slab model of the tetragonal Hf0.5Zr0.5O2 (101) surface (P42/nmc, free-standing, 8 cation layers), cations ordered in alternating Hf and Zr planes, 4 H2O added to each face of the 45 Å² surface cell, Miller indices for a 3.6 × 3.6 × 5.2 Å cell
functional: one-shot HSE06 on r2SCAN+rVV10 orbitals and geometries
remark: the same calculation in r2SCAN+rVV10 missed its lab check
surface energy σ (mean of both faces, relative to the crystal and free H2O at 0 K): -0.2 J m-2
ΔE_ads per H2O vs. the bare slab (exothermic if negative): -0.954 eV

M-phase (P21/c) HfO2 (-101) film with 8 layers of metal ions and vacuum on both sides, 1×2 in-plane supercell, unpassivated
functional: LDA on r2SCAN+rVV10 geometries
remark: not checked against measurements
surface energy σ (mean of both faces): 1.7 J m-2
energy above the bulk monoclinic (P21/c) polymorph: 463.2 meV per cation
unsigned vacuum potential jump ΔV_vac between opposite faces: 0.00 eV

a free-standing (110) film of 8 cation layers cut from monoclinic (P21/c) ZrO2, with 5 H2O taken up on each face per 39 Å² cell
functional: LDA on r2SCAN+rVV10 geometries
remark: the same calculation in r2SCAN+rVV10 missed its lab check
surface energy σ (mean of both faces, relative to the crystal and free H2O at 0 K): -1.5 J m-2
ΔE_ads per H2O vs. the bare slab (exothermic if negative): -1.462 eV